## isolated system of one neutral lithium atom and one neutral xenon atom, lowest-energy electronic state found
scalar-relativistic r²SCAN results
E(HOMO) at a distance of 0.35 Å: -2.37 eV
E(HOMO) at a distance of 0.4 Å: -2.41 eV
E(HOMO) at a distance of 0.45 Å: -2.38 eV
E(HOMO) at a distance of 0.5 Å: -2.27 eV
E(HOMO) at a distance of 0.6 Å: -2.23 eV
E(HOMO) at a distance of 0.7 Å: -2.21 eV

## isolated system of one neutral cesium atom and one neutral bismuth atom, lowest-energy electronic state found
scalar-relativistic r²SCAN results
E(HOMO) at a distance of 1.5 Å: -4.00 eV
E(HOMO) at a distance of 1.6 Å: -3.97 eV
E(HOMO) at a distance of 1.8 Å: -3.89 eV
E(HOMO) at a distance of 2 Å: -3.79 eV
E(HOMO) at a distance of 2.2 Å: -3.68 eV
E(HOMO) at a distance of 2.4 Å: -3.56 eV

## isolated system of one neutral hydrogen atom and one neutral aluminum atom, lowest-energy electronic state found
scalar-relativistic r²SCAN results
E(HOMO) at a distance of 0.25 Å: -4.61 eV
E(HOMO) at a distance of 0.3 Å: -4.60 eV
E(HOMO) at a distance of 0.35 Å: -4.56 eV
E(HOMO) at a distance of 0.4 Å: -4.49 eV
E(HOMO) at a distance of 0.45 Å: -4.38 eV
E(HOMO) at a distance of 0.5 Å: -4.25 eV

## an isolated pair of neutral Be and Re atoms, lowest electronic state found
scalar-relativistic r²SCAN results
E(HOMO) at a distance of 1 Å: -3.55 eV
E(HOMO) at a distance of 1.1 Å: -4.53 eV
E(HOMO) at a distance of 1.2 Å: -5.33 eV
E(HOMO) at a distance of 1.3 Å: -5.63 eV
E(HOMO) at a distance of 1.4 Å: -5.45 eV
E(HOMO) at a distance of 1.5 Å: -5.23 eV

## isolated system of one neutral strontium atom and one neutral bismuth atom, lowest-energy electronic state found
scalar-relativistic r²SCAN results
E(HOMO) at a distance of 0.8 Å: -3.27 eV
E(HOMO) at a distance of 0.9 Å: -3.00 eV
E(HOMO) at a distance of 1 Å: -2.90 eV
E(HOMO) at a distance of 1.1 Å: -2.80 eV
E(HOMO) at a distance of 1.2 Å: -2.62 eV
E(HOMO) at a distance of 1.3 Å: -2.36 eV

## isolated system of one neutral beryllium atom and one neutral sulfur atom, lowest-energy electronic state found
scalar-relativistic r²SCAN results
E(HOMO) at a distance of 1.3 Å: -7.00 eV
E(HOMO) at a distance of 1.4 Å: -6.75 eV
E(HOMO) at a distance of 1.5 Å: -6.47 eV

## isolated system of one neutral titanium atom and one neutral nickel atom, lowest-energy electronic state found
scalar-relativistic r²SCAN results
E(HOMO) at a distance of 0.5 Å: -4.62 eV
E(HOMO) at a distance of 0.6 Å: -3.89 eV
E(HOMO) at a distance of 0.7 Å: -3.86 eV
E(HOMO) at a distance of 0.8 Å: -3.96 eV
E(HOMO) at a distance of 0.9 Å: -2.82 eV
E(HOMO) at a distance of 1 Å: -3.24 eV

## isolated neutral Cs–Cs atom pair, lowest-energy electronic state found
scalar-relativistic r²SCAN results
E(HOMO) at a distance of 2.4 Å: -2.48 eV
E(HOMO) at a distance of 2.6 Å: -2.44 eV
E(HOMO) at a distance of 2.8 Å: -2.44 eV
E(HOMO) at a distance of 3 Å: -2.44 eV
E(HOMO) at a distance of 3.25 Å: -2.46 eV
E(HOMO) at a distance of 3.5 Å: -2.47 eV

## isolated system of one neutral nitrogen atom and one neutral scandium atom, lowest-energy electronic state found
scalar-relativistic r²SCAN results
E(HOMO) at a distance of 0.1 Å: -2.15 eV
E(HOMO) at a distance of 0.125 Å: -4.24 eV
E(HOMO) at a distance of 0.15 Å: -4.36 eV
E(HOMO) at a distance of 0.2 Å: -4.53 eV
E(HOMO) at a distance of 0.25 Å: -4.58 eV
E(HOMO) at a distance of 0.3 Å: -4.58 eV

## an isolated pair of neutral O and Ir atoms, lowest electronic state found
scalar-relativistic r²SCAN results
E(HOMO) at a distance of 0.5 Å: -5.02 eV
E(HOMO) at a distance of 0.6 Å: -4.38 eV
E(HOMO) at a distance of 0.7 Å: -3.80 eV
E(HOMO) at a distance of 0.8 Å: -3.46 eV
E(HOMO) at a distance of 0.9 Å: -3.28 eV
E(HOMO) at a distance of 1 Å: -3.26 eV

## isolated system of one neutral argon atom and one neutral silver atom, lowest-energy electronic state found
scalar-relativistic r²SCAN results
E(HOMO) at a distance of 0.25 Å: -7.11 eV
E(HOMO) at a distance of 0.3 Å: -7.03 eV
E(HOMO) at a distance of 0.35 Å: -6.82 eV
E(HOMO) at a distance of 0.4 Å: -4.56 eV
E(HOMO) at a distance of 0.45 Å: -1.25 eV
E(HOMO) at a distance of 0.5 Å: -2.08 eV

## an isolated pair of neutral Ga and Ir atoms, lowest electronic state found
scalar-relativistic r²SCAN results
E(HOMO) at a distance of 0.8 Å: -5.20 eV
E(HOMO) at a distance of 0.9 Å: -5.13 eV
E(HOMO) at a distance of 1 Å: -5.05 eV
E(HOMO) at a distance of 1.1 Å: -4.96 eV
E(HOMO) at a distance of 1.2 Å: -4.80 eV
E(HOMO) at a distance of 1.3 Å: -4.59 eV

## isolated system of one neutral nitrogen atom and one neutral nickel atom, lowest-energy electronic state found
scalar-relativistic r²SCAN results
E(HOMO) at a distance of 0.9 Å: -5.14 eV
E(HOMO) at a distance of 1 Å: -5.21 eV
E(HOMO) at a distance of 1.1 Å: -5.31 eV
E(HOMO) at a distance of 1.2 Å: -5.41 eV
E(HOMO) at a distance of 1.3 Å: -5.49 eV
E(HOMO) at a distance of 1.4 Å: -5.53 eV

## isolated system of one neutral hydrogen atom and one neutral mercury atom, lowest-energy electronic state found
scalar-relativistic r²SCAN results
E(HOMO) at a distance of 0.3 Å: -3.03 eV
E(HOMO) at a distance of 0.35 Å: -3.06 eV
E(HOMO) at a distance of 0.4 Å: -3.10 eV
E(HOMO) at a distance of 0.45 Å: -3.12 eV
E(HOMO) at a distance of 0.5 Å: -3.14 eV
E(HOMO) at a distance of 0.6 Å: -3.18 eV

## isolated system of one neutral copper atom and one neutral lutetium atom, lowest-energy electronic state found
scalar-relativistic r²SCAN results
E(HOMO) at a distance of 0.35 Å: -5.89 eV
E(HOMO) at a distance of 0.4 Å: -6.35 eV
E(HOMO) at a distance of 0.45 Å: -6.35 eV
E(HOMO) at a distance of 0.5 Å: -5.35 eV
E(HOMO) at a distance of 0.6 Å: -4.32 eV
E(HOMO) at a distance of 0.7 Å: -3.58 eV

## isolated system of one neutral germanium atom and one neutral strontium atom, lowest-energy electronic state found
scalar-relativistic r²SCAN results
E(HOMO) at a distance of 0.7 Å: -3.06 eV
E(HOMO) at a distance of 0.8 Å: -3.67 eV
E(HOMO) at a distance of 0.9 Å: -3.72 eV
E(HOMO) at a distance of 1 Å: -3.75 eV
E(HOMO) at a distance of 1.1 Å: -3.76 eV
E(HOMO) at a distance of 1.2 Å: -3.74 eV

## isolated system of one neutral fluorine atom and one neutral xenon atom, lowest-energy electronic state found
scalar-relativistic r²SCAN results
E(HOMO) at a distance of 0.5 Å: -2.55 eV
E(HOMO) at a distance of 0.6 Å: -3.28 eV
E(HOMO) at a distance of 0.7 Å: -3.39 eV
E(HOMO) at a distance of 0.8 Å: -3.22 eV
E(HOMO) at a distance of 0.9 Å: -3.06 eV
E(HOMO) at a distance of 1 Å: -3.02 eV

## an isolated pair of neutral Li and Rh atoms, lowest electronic state found
scalar-relativistic r²SCAN results
E(HOMO) at a distance of 1.4 Å: -3.37 eV
E(HOMO) at a distance of 1.5 Å: -4.26 eV
E(HOMO) at a distance of 1.6 Å: -4.01 eV
E(HOMO) at a distance of 1.8 Å: -3.78 eV
E(HOMO) at a distance of 2 Å: -3.97 eV

## isolated system of one neutral aluminum atom and one neutral arsenic atom, lowest-energy electronic state found
scalar-relativistic r²SCAN results
E(HOMO) at a distance of 0.5 Å: -4.75 eV
E(HOMO) at a distance of 0.6 Å: -6.59 eV
E(HOMO) at a distance of 0.7 Å: -6.74 eV
E(HOMO) at a distance of 0.8 Å: -6.88 eV
E(HOMO) at a distance of 0.9 Å: -6.95 eV
E(HOMO) at a distance of 1 Å: -6.97 eV

## isolated system of one neutral boron atom and one neutral thallium atom, lowest-energy electronic state found
scalar-relativistic r²SCAN results
E(HOMO) at a distance of 0.5 Å: -6.06 eV
E(HOMO) at a distance of 0.6 Å: -5.48 eV
E(HOMO) at a distance of 0.7 Å: -5.67 eV
E(HOMO) at a distance of 0.8 Å: -5.68 eV
E(HOMO) at a distance of 0.9 Å: -5.75 eV
E(HOMO) at a distance of 1 Å: -5.83 eV

## isolated system of one neutral magnesium atom and one neutral nickel atom, lowest-energy electronic state found
scalar-relativistic r²SCAN results
E(HOMO) at a distance of 0.15 Å: -3.50 eV
E(HOMO) at a distance of 0.2 Å: -3.69 eV
E(HOMO) at a distance of 0.25 Å: -3.57 eV
E(HOMO) at a distance of 0.3 Å: -5.62 eV
E(HOMO) at a distance of 0.35 Å: -5.36 eV
E(HOMO) at a distance of 0.4 Å: -4.97 eV

## isolated system of one neutral germanium atom and one neutral xenon atom, lowest-energy electronic state found
scalar-relativistic r²SCAN results
E(HOMO) at a distance of 2.2 Å: -3.99 eV
E(HOMO) at a distance of 2.4 Å: -4.08 eV
E(HOMO) at a distance of 2.6 Å: -4.17 eV
E(HOMO) at a distance of 2.8 Å: -4.26 eV
E(HOMO) at a distance of 3 Å: -4.35 eV

## isolated system of one neutral iodine atom and one neutral bismuth atom, lowest-energy electronic state found
scalar-relativistic r²SCAN results
E(HOMO) at a distance of 2.6 Å: -5.19 eV

## isolated system of one neutral copper atom and one neutral bromine atom, lowest-energy electronic state found
scalar-relativistic r²SCAN results
E(HOMO) at a distance of 2 Å: -6.01 eV